Compound & Symmetry & System & Theory & Remark & Result \\
\hline
ordered Sc$_{0.125}$Al$_{0.875}$N & #8 & Cl$_{\mathrm{i}}$ center, an ordered alloy, with the pure elements as reservoirs & HSE & a lower state may be missing; not converged with the cell's size; not checked against measurements & ΔH$_{f}$ (E$_{F}$ = E$_{VBM}$ + E$_{g}$/2) 5.65 eV; equilibrium charge state for a mid-gap Fermi level 0.00 e; E$_{f}$(q = +1, E$_{F}$ = E$_{VBM}$) 3.35 eV; E$_{f}$(q = 0, E$_{F}$ = E$_{VBM}$) 5.65 eV; E$_{f}$(q = -1, E$_{F}$ = E$_{VBM}$) 8.54 eV \\
monoclinic P21/c Hf$_{0.5}$Zr$_{0.5}$O$_{2}$ with 3.12% cation-site Ca doping and 1.56% of O sites vacant for charge compensation & - & clamped to the polar phase's (111) plane at +3% biaxial strain, in its own lowest orientation, one quasi-random Zr16Hf15CaO63 cell & r2SCAN+rVV10 & not checked against measurements & total energy relative to the ferroelectric orthorhombic (Pca2_1) film -41.5 meV per formula unit \\
SrTiO$_{3}$ (perovskite, 4 f.u. cell, 1 La in place of Sr, 1 Al in place of Ti) & - & lowest arrangement found, (001) film at -3% biaxial strain, space group P2, pseudocubic axes a ≤ b & GGA-PBEsol & not checked against measurements; for one orientation of the dopants & cell length a 3.744 Å; lattice parameter b 3.744 Å; unit-cell dimension c 3.973 Å; V/Z 55.69 Å³; average cation–anion–cation bond angle between linked octahedra 168.8 degrees \\
alpha-Al$_{2}$O$_{3}$ & #167 & Cu$_{\mathrm{i}}$ center, charge +1, no free-carrier scattering, 1e20 defects/cm³, averaged over directions & HSE06 (partly with r2SCAN force constants) + T-matrix and Boltzmann transport & the same calculation in r2SCAN missed its lab check on dopants that give free carriers; the defect's scattering is probably a little low & κ$_{L}$ reduction at room temperature 24 %; excess thermal resistivity at room temperature 8.4 m K/kW \\
(Mg, Nb) co-doped layered hexagonal GaN with 16.7% Mg and 8.33% Nb on the cation sites, layers held flat & - & stress-free, one quasi-random Ga36Mg8Nb4N48 cell & DFT-LDA & not checked against measurements & total energy difference with respect to the wurtzite phase 302.4 meV per formula unit \\
gaseous InFBr2 & - & - & r2SCAN+rVV10 & - & energy of dimerization per dimer, negative for a bound dimer -2.10 eV \\
amorphous indium gallium oxide (3:1 In:Ga) with one O replaced by Cl & - & at an O site originally bonded to Ga at 1.81 Å, Ga at 1.99 Å, In at 2.10 Å & HISS & a learned potential made the glass; not checked against measurements; one site in one model & energy of reaction of ½Cl$_{2}$ with the oxygen vacancy of charge 0 to give a filled site of charge +1 (Fermi level at the bottom of the conduction band, negative if energetically favourable) -1.08 eV; energy of reaction of ½Cl$_{2}$ with the oxygen vacancy of charge +2 to give a filled site of charge +1 (Fermi level at the bottom of the conduction band, negative if energetically favourable) -1.29 eV \\
interstitial oxygen in amorphous InGaZnO$_{4}$ quenched at 3 K/ps & - & mean over sites, Fermi level at the conduction band minimum, against ½O2 & DD-PBE0 & a learned potential made the glass; not checked against measurements, and a related check on crystals missed & energy of formation for charge state 0 0.98 eV; energy of formation for charge state -2 -1.71 eV \\